{"compound": "Ti2HfTe6", "space_group": "#162", "system": "+2.4% (0001) biaxial strain, out-of-plane dimension fixed", "method": "r2SCAN+D3(BJ)", "average nearest-neighbour interatomic distance [angstrom]": 2.810, "minimum first-shell distance around Hf [angstrom]": 2.869, "largest Hf–ligand distance in the first coordination shell [angstrom]": 2.869}
{"compound": "Sn2InCuO6", "space_group": "#146", "system": "-1.5% uniaxial strain parallel to [0001]", "method": "r²SCAN", "average transverse strain [%]": 0.317}
{"compound": "BiAu3", "space_group": "#59", "method": "MACE-MPA-0 (machine-learned potential)", "Hill-averaged shear modulus GH [GPa]": 15.47, "aggregate Young's modulus Y (VRH) [GPa]": 43.88, "Poisson's ratio (Voigt–Reuss–Hill average)": 0.418, "longitudinal sound velocity vl (polycrystalline) [km/s]": 2.670, "S-wave velocity of the polycrystalline material [km/s]": 1.004, "ΘD (elastic) [K]": 121.7}
{"compound": "Fe2BiNbO6", "space_group": "R3", "method": "r2SCAN+rVV10", "CBM effective mass [m₀]": 2.08}